Simulation summary

When NpO₂ [Fm-3m] is calculated with r2SCAN meta-GGA (remark: doubtful: it includes the strain energy of another functional's geometry), the heat of formation is -3.75 eV/atom. Experimentally, it has a formation enthalpy of -1074 kJ/mol (fluorite, 298 K, combustion calorimetry). When AlGa3Sn4Te4 [Pm] is calculated with r2SCAN+D3(BJ), the heat of formation is -0.21 eV/atom. When Pd8AgTe2 [C2/m] is calculated with DFT-LDA (remark: doubtful: it includes the strain energy of another functional's geometry), the heat of formation is -0.20 eV/atom. When InGa₃Al₂N₆ [P31m] is calculated with PET-MAD-S 1.6 (machine-learned potential), the heat of formation is -0.90 eV/atom. When RbNaMg₂P₂ [P4mm] is calculated with r2SCAN+D3(BJ), the heat of formation is -0.76 eV/atom. We ran BLYP on HfZr₂Ga₂ [P4/mbm] (remark: doubtful: it includes the strain energy of another functional's geometry) and found that its heat of formation is -0.42 eV/atom. We ran PET-OMat-S (machine-learned potential) on CsTl₂NbSe₄ [I-42m] and found that its heat of formation is -0.79 eV/atom. We ran HSE06 hybrid DFT on L12 Pd3Sn [Pm-3m] (remark: doubtful: it includes the strain energy of another functional's geometry) and found that its heat of formation is -0.67 eV/atom. When Ti₂Co₂Cu [P4/mbm] is calculated with DFT (PBEsol), the heat of formation is -0.26 eV/atom. We ran DFT (PBEsol) on an atomically thin sheet of Ge₈SeS₃Te₄ and found that its heat of formation is -0.07 eV/atom. We ran HSE06 hybrid DFT on CoNiB [Fdd2] (remark: doubtful: it includes the strain energy of another functional's geometry) and found that its heat of formation is 0.06 eV/atom. We ran HSE06 hybrid DFT on Mg₃Y₄Bi [R-3m] (remark: doubtful: it includes the strain energy of another functional's geometry) and found that its heat of formation is -0.32 eV/atom. When Co₂PtSi₂ [P4/mbm] is calculated with DFT-LDA (remark: doubtful: it includes the strain energy of another functional's geometry), the heat of formation is -0.61 eV/atom. When MnCoAlB₂ [Amm2] is calculated with N12 (remark: doubtful: it includes the strain energy of another functional's geometry), the heat of formation is -0.57 eV/atom. When Mg8Ag2In [Imm2] is calculated with HSE06 hybrid DFT (remark: doubtful: it includes the strain energy of another functional's geometry), the heat of formation is -0.10 eV/atom. We ran SevenNet-0 (machine-learned potential) on BiGaO₃ [Pcca] and found that its heat of formation is -1.58 eV/atom. When Ti3Sn2N5 [C2/m] is calculated with PET-OMat-S (machine-learned potential), the heat of formation is -0.67 eV/atom. We ran HSE06 hybrid DFT on Mg₃ZnGa₂P₂N₈ [P1] and found that its heat of formation is -0.78 eV/atom. We ran TM on Ta₄Nb₄Co [I4/mmm] (remark: doubtful: it includes the strain energy of another functional's geometry) and found that its heat of formation is 0.01 eV/atom. We ran r2SCAN meta-GGA on ZrTa₃Pt₂Ge₄ [Cm] and found that its heat of formation is -0.45 eV/atom. We ran MACE-MPA-0 (machine-learned potential) on Pb₆Se₅S [P-62m] and found that its heat of formation is -0.52 eV/atom. We ran PET-MAD-S 1.6+D3(BJ) (machine-learned potential) on an atomically thin sheet of WMoSSe₃ [Pm] (1L) and found that its heat of formation is -0.69 eV/atom. When Sc2RuNi [Fm-3m] is calculated with PET-OMat-S (machine-learned potential), the heat of formation is -0.55 eV/atom. We ran r2SCAN meta-GGA on TiTaW [P3m1] and found that its heat of formation is -0.03 eV/atom.